Simulation summary

* CaNaRh$_{4}$ in F-43m, no. 216: r²SCAN atomic volume 17.1 Å³ per atom
* CuInSe$_{4}$Zn$_{2}$ in I-42m, no. 121: r2SCAN+rVV10 magnetization M 0.00 μB per atom
* BiRbSe$_{2}$ in R-3m, no. 166: r²SCAN formation energy from the elements -0.91 eV/atom
* BaCuSeF in P4/nmm: r2SCAN+rVV10 formation energy from the elements -2.28 eV/atom
* Ag$_{2}$BiSbSe$_{4}$ in Imma, no. 74: r2SCAN+rVV10 volumetric mass density 7.47 g/cm³, energy relative to the most stable decomposition products 9 meV per atom, cohesion energy 3.08 eV/atom
* F$_{6}$NiRu in R-3, no. 148: PBE formation energy from the elements -1.72 eV/atom
* Cl$_{2}$K$_{2}$O$_{6}$ in P2$_{1}$/m, no. 11: r²SCAN magnetization M 0.00 μB per atom
* B$_{3}$H$_{2}$NO$_{4}$ in P1, no. 1: HSE06 formation energy from the elements -1.75 eV/atom
* NaO in P-62m, no. 189: PBE volumetric mass density 2.52 g/cm³, energy relative to the most stable decomposition products -57 meV per atom, cohesion energy 3.16 eV/atom; vs experimental value: density 2.55 g/cm³ (293 K)
* AlNaS$_{2}$ in Pna2$_{1}$, no. 33: r²SCAN atomic volume 22.9 Å³ per atom
* CoMnSe$_{2}$ in Pmc2$_{1}$, no. 26: HSE06 E$_{g}$ (HSE06) 1.97 eV
* BaCaMo$_{2}$O$_{8}$ in P2/c, no. 13: HSE06 computed minimum direct band gap 5.19 eV, volumetric mass density 4.61 g/cm³, energy relative to the most stable decomposition products 14 meV per atom
* F$_{2}$Mg$_{2}$O in P-3m1, no. 164: r2SCAN+rVV10 computed ΔE (lowest direct gap − fundamental gap, free-standing 1L) 0.00 eV, ionisation energy of a free-standing layer 8.20 eV, vacuum-level shift from one side of a freestanding layer to the other 0.00 eV, computed band gap increase from bulk to freestanding monolayer 0.38 eV, isolated-layer net areal moment density m/A 0 μB per nm²
* Co$_{2}$NP$_{2}$Sr in I4/mmm, no. 139: r²SCAN formation energy from the elements -0.82 eV/atom
* As$_{2}$Cu$_{3}$GeMn$_{3}$ in P4/nmm, no. 129: r²SCAN volumetric mass density 7.19 g/cm³, cohesion energy 3.65 eV/atom, electronic density of states at the Fermi level N(E$_{F}$) 0.19 per eV per atom
* CrLa$_{2}$MoO$_{6}$ in I4/m, no. 87: PBE computed minimum direct band gap 0.87 eV